Simulation summary

Task: estimate the HSE result for hexagonal Sc-Cu-Ga compound ScCu3Ga2(10-10) surface [P6_3/mmc, No. 194] (7.2 Å thick film).
Answer: calculated band-gap energy 0.00 eV